Calculated properties

At the r2SCAN level, MnIr₄(101) [I4/m] (outermost layer half a layer of Mn, subsurface Ir) shows a vacuum work function of 4.64 eV.